DFT results

r²SCAN run on AgCu9 (space group P4/mmm) finished: average volume per atom = 12.1 A^3/atom
r²SCAN run on Ga3AlAs2Sb2(010) surface (space group Cm), 8.4 Å thick film finished: IP = 5.05 eV
SOGGA run on RuBi2 (space group Pnnm) finished: calculated energy gap = 0.00 eV
HSE06 run on NaBaAgSnSe4(100) surface (space group I-4), 14.8 Å thick film finished: calculated lowest direct bandgap = 2.092 eV
HSE06 run on Cu3Ge (space group P63/mmc), (0001) surface, 12.5 Å film finished: calculated energy gap = 0.00 eV
PET-OMat-S (machine-learned potential) run on Hf3Zr5N8 (space group R-3m), Bi dopant on a Zr site (Bi_Zr) (site 3 of 3), substituted fraction x = 1/10 finished: substitution energy E_sub = 6.94 eV
LDA (VWN) run on V6Mo (space group R-3), (11-20) surface, 16.7 Å film (remark: doubtful: it includes the strain energy of another functional's geometry) finished: surface energy γ = 3.22 J m⁻²
PBEsol run on ZrNi2Si(10-10) surface (space group P63/mmc), 6.8 Å thick film finished: surface energy γ = 2.82 J m⁻²
rev-vdW-DF2 run on TiSe2S (space group P21/m) finished: average volume per atom = 20.3 A^3/atom
r²SCAN run on Sn7SiGe8 (space group Cm), neutral Ge vacancy (V_Ge) (site 8 of 8), periodic cell with 48 atoms (remark: doubtful: a label or description may not fit the structure that was computed) finished: average nearest-neighbor outward relaxation at the defect site = -0.512 Å
SG4 run on palladium sesquioxide (space group Cmmm), neutral Pd interstitial (Pd_i), 30-atom cell, Pd-rich growth conditions (remark: doubtful: it includes the strain energy of another functional's geometry) finished: E_form = 2.47 eV
r²SCAN run on Al3B2N5 (space group R3m), neutral N vacancy (site 2 of 5), 40-atom cell (remark: doubtful) finished: M_tot per cell = 0.125 Bohr magnetons, largest on-site spin moment = 0.012 Bohr magnetons
r²SCAN run on ZrBi (space group P213) finished: E_form = -0.47 eV/atom
PET-OMAD-S (machine-learned potential) run on B5N4P (space group I-4m2) finished: bulk modulus K = 302 GPa
HSE06 run on Au2Ag3Zn6, (001) film, thickness: approx. 10 Å, indexing: ordered cell, substitution: Hg for outermost Au finished: vacuum work function = 4.41 eV
r2SCAN+SOC run on Zr3AlN(110) surface (space group Cmcm), 9.6 Å thick film finished: vacuum work function = 3.27 eV
PBEsol run on Rb2KAg3Sb2 (space group R-3m), Na dopant on a K site (Na_K), substituted fraction x = 1/4 finished: substitution energy E_sub = 0.65 eV
r²SCAN run on PbCd7S8 (space group Amm2), As dopant on a S site (As_S) (site 3 of 4), 3.12% As substitution finished: a-axis lattice constant = 8.468 Å, b = 8.419 Å, lattice parameter c = 11.90 Å, doped-site bond distance d_avg, averaged over the 4 nearest neighbours = 2.630 Å, change in cell volume per atom = 0.038 %
PBEsol run on Sc2NbPt9 (space group P4/mmm), Lu dopant on a Sc site (Lu_Sc), substituted fraction x = 1/4 finished: a-axis lattice constant = 3.965 Å, lattice parameter c = 11.90 Å, doped-site bond distance d_avg, averaged over the 12 nearest neighbours = 2.837 Å, change in cell volume per atom = 0.932 %
PBEsol run on Mg2TaAlB8 (space group P6/mmm), neutral Al vacancy (V_Al), supercell size: 48 atoms, reference: pure elements finished: E_form = 2.42 eV
PET-OMat-S (machine-learned potential) run on NbAu2(001) surface (space group I4/mmm), 12.1 Å thick film finished: surface energy γ = 0.95 J m⁻²
r²SCAN run on Mg2Zn3Te5(100) surface (space group I-4m2), 6.6 Å thick film finished: IP = 5.47 eV
HSE06 run on Ni2Ge3O8(110) surface (space group C2/m), 14.6 Å thick film finished: average distance from each atom to its closest neighbor = 1.863 Å, film thickness (nucleus to nucleus) = 13.72 Å, smallest interatomic separation = 1.711 Å
PBEsol run on TiCuAg3Al (space group Amm2) finished: calculated energy gap = 0.00 eV
MS2 run on Pd6AgGa2 (space group Fmmm) finished: N(E) within ~0.4 eV of EF = 0.383 states/eV per atom
PBEsol+DMFT run on hexagonal lithium manganese borate, neutral F interstitial (F_i), periodic cell with 36 atoms (remark: not the ground state) finished: maximum dynamically screened moment of a d shell in the paramagnetic state = 4.872 Bohr magnetons, max. d-shell μ_inst = 4.885 Bohr magnetons
HSE06 run on Ta2NbB6 (space group P-31m), Zr dopant on a Ta site (Zr_Ta), substituted fraction x = 1/6 finished: substitution energy E_sub = -1.15 eV
PET-OMAD-S+D3(BJ) (machine-learned potential) run on In7GaSe5S3 (space group P3m1) finished: modulus of rigidity (Hill average) = 17.26 GPa, E_VRH = 44.81 GPa, elastic constant C11 = 74.49 GPa, elastic constant C12 = 29.17 GPa, elastic constant C13 = 18.92 GPa, elastic constant C33 = 56.09 GPa
PBEsol run on TbCo2B2(100) surface (space group I4/mmm), 3.5 Å thick film (remark: not the ground state) finished: vacuum work function = 3.31 eV
HSE06 run on Ta2Ti3Nb4 (space group Fmmm) finished: N(E) within ~0.4 eV of EF = 1.245 states/eV per atom
HSE06 run on Ba2Ca2Sn2As3P (space group Cm) finished: E_form = -0.95 eV/atom
PBEsol run on PtNiCuRu (space group Imm2) finished: mean Ru–neighbor distance (12 nearest neighbors) = 2.607 Å